First-principles data

Formula	Symmetry	Case	Theory	Remark	Average electron effective mass [mₑ]	observed
LaBiGa2O6	P4/mmm, No. 123	-	mBJ	doubtful	0.80	-
Ag2TiWS6	R3, No. 146	at the lattice parameters of Ag2HfWS6	rev-vdW-DF2	-	0.71	-
magnesium metavanadate	C2/m, No. 12	-	DFT (PBEsol)	doubtful	2.69	-
Al5Sb4As	I-4	-	DFT (PBE)	doubtful	0.08	-
Li2BiNbO6	R3, No. 146	-	DFT (PBE)	-	0.65	-
InGaAl2P4	Pm, No. 6	-	GLLB-SC	-	0.29	-
molybdenum diselenide	-	freestanding sheet, uniaxial strain εyy = -1.2%, y in-plane and ⊥ shortest lattice vector	GFN1-xTB (tight binding)	-	0.60	-
Zr3TiO8	Amm2, No. 38	8 GPa	DFT (r2SCAN)	doubtful	1.37	-
HgZn7SeTe7	Pm, No. 6	ε_[001] = +2%, uniaxial	DFT (r2SCAN)	-	0.11	-
In3GaP4	P-43m, No. 215	-	DFT (PBE)	-	0.05	-
silver nitrate	R3m, No. 160	at the lattice parameters of KNO3	DFT (PBE)	-	0.66	-
Sc2GeHfO6	R-3	at 3 GPa	DFT (r2SCAN)	-	1.26	-
GeSi3O8	Cmmm, No. 65	ε_biax = +1.6% in the (001) plane	DFT (PBE)	-	0.41	-
Mg2Cd2SeTe3	C2, No. 5	-	optB86b-vdW	-	0.13	-
ZrO2	Pca21	+1.6% uniaxial strain along [001], other dimensions held	r2SCAN+rVV10	doubtful	1.89	-
HfZrSi2O8	Amm2, No. 38	3 GPa	PBE+D3(BJ)	-	0.37	-
SbBN2	P-3m1, No. 164	-	optB86b-vdW	doubtful	0.58	-
GaAlO3	Cm, No. 8	ε_biax = -1.5% in the (001) plane	DFT (PBEsol)	-	0.32	-
titanium orthosilicate	Pnc2, No. 30	-	RPBE	-	2.30	-
GaAlN2	P3m1	+1% uniaxial strain along [1-100]	DFT (PBE)	-	0.23	-
matlockite-type BaFI	-	ε_[100] = -0.8%, uniaxial	PBEsol+D3(BJ)	-	0.45	-
HfSi2O6	C222, No. 21	-	DFT (PBE)	-	0.57	-
B-niobium pentoxide	C2/c, No. 15	-	DFT (PBE)	-	1.19	Nb2O5 (phase not stated): electron mass 3 m_e (density-of-states)
Y2Sc2InN5	Cm	-	revPBE	doubtful	0.49	-
bismuth antimonate	Cmmm, No. 65	-	mBJ	doubtful	0.39	-
In2YAlN4	Cm, No. 8	-	DFT (PBE)	-	0.14	-
AgAuSc2O4	P-6m2, No. 187	-	revPBE	-	0.66	-
BaPbZr2O6	P4/mmm, No. 123	ε_[110] = -1.5%, uniaxial	DFT (PBE)	-	0.48	-
Ga3AlP4	Cm, No. 8	+2% equibiaxial strain in (010), other strain components zero	MS2	doubtful	0.35	-
Cd2ZnF6	Immm, No. 71	6 GPa	DFT (PBEsol)	-	0.37	-
MgB2Br8	P-3m1, No. 164	-	PBEsol+D3	-	0.54	-
W2S3Te	P3m1	-3.6% uniaxial strain along [1-100]	PBE+D3(BJ)	-	0.50	-